Compound & Symmetry & Theory & ∂P$_a$/∂T at constant strain at 300 K [MPa/K] & Temperature derivative of thermal pressure in the b direction at 300 K [MPa/K] & Compressive thermal stress along c per unit temperature rise in a fixed cell at 300 K [MPa/K] \\
\hline
distorted infinite-layer CaFeO$_2$ & - & r²SCAN+U & 3.8 & 3.8 & 2.0 \\
Cu$_3$SbSe$_4$ & I$\bar{4}$2m, No. 121 & DFT-r2SCAN & 2.1 & 2.1 & 2.1 \\
orthorhombic CaGe$_2$O$_5$ & - & DFT-r2SCAN & 3.3 & 3.0 & 3.6 \\
NiAs-type AlAs & P6$_3$/mmc, No. 194 & DFT-r2SCAN & 3.4 & 3.4 & 5.5 \\
BaTi$_4$O$_9$ & Pmmn, No. 59 & DFT-r2SCAN & 4.9 & 3.5 & 3.1 \\
LaMgPd & P$\bar{6}$2m, No. 189 & DFT-r2SCAN & 2.7 & 2.7 & 2.9 \\
Ba$_2$CuO$_3$ & Immm, No. 71 & DFT-r2SCAN & 3.1 & 4.0 & 3.1 \\
CaCdGe & P$\bar{6}$2m, No. 189 & DFT-r2SCAN & 2.9 & 2.9 & 2.9 \\
tetragonal YOF & P4/nmm & DFT-r2SCAN & 5.2 & 5.2 & 5.0 \\
BaAu2S2 & I41/amd & r²SCAN+rVV10 & 1.2 & 1.2 & 0.49 \\
Nb3Se4 & P63/m & DFT-r2SCAN & 1.9 & 1.9 & 2.8 \\
low-temperature LaIr$_2$Si$_2$ & - & DFT-r2SCAN & 3.5 & 3.5 & 3.1 \\
Ni3TeO6 & R3 & r²SCAN+U & 4.0 & 4.0 & 3.9 \\
chalcopyrite CuGaSe$_2$ & - & DFT-r2SCAN & 2.0 & 2.0 & 1.9 \\
α-Ga$_2$O$_3$ & - & DFT-r2SCAN & 4.8 & 4.8 & 4.8 \\
brookite (TiO$_2$) & - & DFT-r2SCAN & 4.7 & 3.6 & 3.3 \\
Ba3Rh(CN)3 & P63/m & DFT-r2SCAN & 1.4 & 1.4 & 2.2 \\
CaRuO3 & Pnma & DFT-r2SCAN & 3.9 & 5.1 & 5.3 \\
Cu$_4$SnP$_{10}$ & R3m, No. 160 & DFT-r2SCAN & 1.7 & 1.7 & 2.3 \\
Y$_5$Ni$_2$Bi & I4/mcm, No. 140 & DFT-r2SCAN & 2.9 & 2.9 & 2.9 \\
BaCr$_2$As$_2$ & I4/mmm, No. 139 & DFT-r2SCAN & 2.5 & 2.5 & 2.4 \\
3R beta-CuSCN & R3m & DFT-r2SCAN & 1.9 & 1.9 & 0.31 \\
Mg$_3$V$_2$O$_8$ & R$\bar{3}$m, No. 166 & DFT-r2SCAN & 3.5 & 3.5 & 2.4 \\
h-ZrRuP & P$\bar{6}$2m, No. 189 & DFT-r2SCAN & 5.7 & 5.7 & 5.2 \\
Nb$_2$B$_3$ & Cmcm, No. 63 & DFT-r2SCAN & 5.2 & 4.2 & 4.3 \\
beta-CoSO$_4$ & - & r²SCAN+U & 2.6 & 3.6 & 2.3 \\
LaPd & Cmcm & DFT-r2SCAN & 2.4 & 2.8 & 3.0 \\
Ni$_3$N & P6$_3$22, No. 182 & DFT-r2SCAN & 6.2 & 6.2 & 6.3 \\
Ge$_3$SiO$_8$ & P3$_2$21, No. 154 & DFT-r2SCAN & 1.0 & 1.0 & 0.64 \\
Fe$_3$GaGe$_2$ & P6/mmm, No. 191 & DFT-r2SCAN & 4.4 & 4.4 & 3.8 \\
Ti$_2$Pd$_3$ & Cmcm, No. 63 & DFT-r2SCAN & 7.4 & 3.2 & 6.5 \\
3R-MoSeS & R3m, No. 160 & r²SCAN+rVV10 & 1.8 & 1.8 & 0.62 \\